DFT results

Calculations on a Ga atom (bonded to 5 O; 3.29 Å from the defect) at an O vacancy holding one H (charge +1; as H on metal; the missing O was bonded to 2 Ga and 2 Zn; nearest metals Ga at 1.9 Å, Zn at 2.0 Å, Zn at 2.3 Å, Ga at 2.4 Å and Ga at 3.2 Å) in amorphous ternary oxide containing gallium and zinc in a mole ratio of 5 to 1 with LAK on r2SCAN geometries (remark: such values missed their lab check; a learned potential made the glass) yield a quadrupole coupling C_Q of ⁷¹Ga of -19.6 MHz.
With RPBE//r2SCAN+rVV10, we obtain for the reaction AsH3(g) → AsH2* + H* (dissociative adsorption) at the two atoms of one dimer (bare Ge and bare Ge) on clean Ge(001)-(2×1) surface, εxx = εyy = −1.5% (2.48 nm² supercell) (remark: r2SCAN+rVV10 missed its lab check on barriers) an activation barrier (from the adsorbed state) of 0.75 eV, a transition-state energy (relative to the separated reactants) of 0.56 eV and a reverse barrier of 1.53 eV.
Calculations on an O atom (bonded to 2 Ga and 1 Zn; to 2 Ga and 2 Zn without the defect; 2.74 Å from the defect) at an O vacancy holding one H (charge -1; as H on metal; the missing O was bonded to 2 Ga and 1 Zn; nearest metals Ga at 1.7 Å, Ga at 1.8 Å, Zn at 3.1 Å, Zn at 3.3 Å and In at 3.4 Å) in low-density amorphous structure of InGaZnO₄ at 5.24 grams per cubic centimetre with r2SCAN (remark: not checked against measurements; a learned potential made the glass; metals trap two of the electrons, and in HSE06 such forms are almost never as stable as charge +1; without the cell's charged background, about 0.2 eV higher per unit of positive charge; with the core hole its sign may differ) yield an initial-state O 1s binding-energy shift (relative to its element's mean in the defect-free film) of 0.05 eV and an initial-state O 1s binding-energy shift (relative to the same atom without the defect) of -0.30 eV.
With transition-state theory on r2SCAN+rVV10, we obtain for the reaction CH3O3S* + H2O → MeSO3H + OH* at a full inhibitor layer of methanesulfonic acid (bound by MeSO3H → CH3SO3* + ½ H2; 5.4 per nm²) on bare Cu(111) surface (1.48 nm² supercell, gas pressure 10 Pa) (remark: this method missed its lab check on layers' densities and losses; includes a rearrangement of the surface; other bonds change too) a Arrhenius activation energy of the reaction from the adsorbed state (250 °C) of 0.73 eV, a log10 of the prefactor of the reaction from the adsorbed state in s⁻¹ (250 °C) of 13.1 and a log10 of the rate constant of the reaction from the adsorbed state in s⁻¹ (250 °C) of 6.2.
Calculations on thermal ALD of RhAl on Al/Rh-terminated RhAl(110) from RhCp(CO)2, then AlI3, then H2 (doses: 10 Pa for 2 s then 100 Pa for 10 s then 100 Pa for 10 s, with 5 s purges) with a mean-field microkinetic model on optB88-vdW//rev-vdW-DF2 (worse than guessing on published processes) (remark: this model missed its lab check; the model has no sink for the precursor's carbon, so any that stays limits growth; no sign that the precursor is stable) yield a highest temperature of the ALD window (scanned from 50 to 400 °C) of 400 °C.
Calculations on an O atom (bonded to 3 In and 1 Zn; 3.33 Å from the defect) at interstitial H (charge -1; as a hydroxyl; nearest metals In at 2.6 Å, In at 2.6 Å, Ga at 2.7 Å, Zn at 2.8 Å and In at 3.1 Å) in amorphous In-Ga-Zn-O (In:Ga:Zn = 3:1:2) with r2SCAN (remark: such values missed their lab check; a learned potential made the glass; it may ionize in a larger cell; metals trap two of the electrons, and in HSE06 such forms are almost never as stable as charge +1) yield a quadrupole coupling C_Q of ¹⁷O of -1.51 MHz and a field-gradient asymmetry η of 0.39.
With PBE0-D3(BJ)//ωB97X-D3(BJ), we obtain for the gas-phase reaction SiH(CH₃)₃ + HI → SiHI(CH₃)₂ + CH₄ (remark: the same calculation in ωB97M-V missed its lab check on activation energies) an activation enthalpy at 298 K (from separated reactants, singlet path) of 119.1 kJ/mol.
Calculations on the Si vacancy on Ni-terminated δ-Ni2Si(100) (unreconstructed surface, lowest-energy termination) with RPBE (remark: not checked against measurements; its lowest form is Ni vacancy plus Ni on Si's site) yield an effective formation energy (against the bulk, stoichiometric crystal at 300 °C) of 1.36 eV.
With transition-state theory on r2SCAN+rVV10, we obtain for one H2O molecule in amorphous silicon oxycarbide with 9% C and no H (modelled as Si42C10O64) (at one cell's bottleneck, centred 2.4 Å from the nearest atom of the undisturbed glass, closest contact H to O 1.98 Å) (remark: not checked against measurements; the glass is a bond-switching model; may hold only below about 10^1 Pa; for the intact gas, which may also react with the glass; the gas only turns or shifts at the saddle; the top is approximate, as no saddle converged; uncertain by an order of magnitude or more; a real film may be far more permeable) a log10 of the permeability in mol/(m s Pa) (that cell's, dilute gas, 25 °C) of -14.2.
Calculations on intact adsorbed HfI4 on hydroxyl-covered monoclinic HfO₂(1̄11) with OH densities of 2.3 nm⁻² (terminal) and 2.3 nm⁻² (bridging) (areal coverage of 0.76 per square nanometer) with r2SCAN on r2SCAN+rVV10 geometries (remark: at best metastable, as a reacted form is lower; a bond of the surface opens) yield a shift of the vacuum level by the adsorbate (relative to the adsorbate-free surface) of 0.38 eV.
Calculations on cubic gallium arsenide (GaAs) (F4̄3m) (under equibiaxial tensile strain in the (100) plane, relaxed along the normal) with r2SCAN yield a biaxial modulus (at small strain) of 123 GPa.
Calculations on a freestanding corundum-type Al₂O₃ (α phase, R3̄c) nanosheet with (101̄0) faces and a thickness of 12 cation layers (planes indexed in a 4.8 × 4.8 × 13.0 Å lattice, strained by -2% along both in-plane axes, bare surfaces) with r2SCAN+rVV10 (remark: this method missed its lab check) yield a change from the bulk in the spacing between cation layers 1 and 2 (counted from the surface, mean of both faces) of -0.6 %, a change from the bulk in the spacing between cation layers 2 and 3 (counted from the surface, mean of both faces) of 11.0 %, a change from the bulk in the spacing between cation layers 3 and 4 (counted from the surface, mean of both faces) of -1.4 %, a change from the bulk in the spacing between cation layers 4 and 5 (counted from the surface, mean of both faces) of 1.6 %, a change from the bulk in the spacing between cation layers 5 and 6 (counted from the surface, mean of both faces) of -0.8 % and a change from the bulk in the spacing between cation layers 6 and 7 (counted from the surface, mean of both faces) of 0.9 %.
Calculations on MoO2Cl2 adsorbed on a full inhibitor layer of pivalic acid (bound by tBuCOOH → C5H9O* + O* + ½ H2; 2.6 per nm²) on bare Mo(110) (1.54 nm² cell, gas at 10 Pa) with transition-state theory on optB88-vdW//r2SCAN+rVV10 (remark: not checked against measurements; it binds more strongly between the inhibitors; with estimated vibrations) yield a log10 of the equilibrium fractional coverage by the intact molecule, ignoring reactions (400 °C) of -9.4.
With r2SCAN+rVV10, we obtain for a P atom (bonded to 3 H, and to Ir of the surface) of intact adsorbed PH3 on pristine Ir(111) (areal coverage of 0.98 per square nanometer) (remark: at best metastable, as a reacted form is lower) a bond length P-H of 1.41 Å, a bond length P-Ir (to the surface) of 2.23 Å and a height above the adsorbate-free surface's top heavy atom of 2.4 Å.
With r2SCAN on r2SCAN+rVV10 geometries, we obtain for a Cl atom (bonded to Al of the surface) of reacted SiH2Cl2 (split into ClH2Si (on Al) and Cl (on Al)) on bare Al(111) (coverage 0.91 per nm²) (remark: other products may be lower) a Bader charge of Cl (ground state) of -0.82 e, a Bader charge of Cl (with the core hole, counting its charge) of -0.11 e and an adsorbate's gain of Bader electrons with the core hole (which overstates the charge transfer) of 0.38.
With r2SCAN+rVV10, we obtain for monoclinic ZrO₂ in P21/c symmetry with an Si fraction of 12.5% on the cation sites, dopants occupying neighbouring cation planes in turn, the planes normal to c of the polar phase (Zr₂₈Si₄O₆₄ cell at its equilibrium lattice parameters) (remark: not checked against measurements; the monoclinic phase is strongly distorted) a Hill bulk modulus of 181 GPa and a Hill shear modulus of 80 GPa.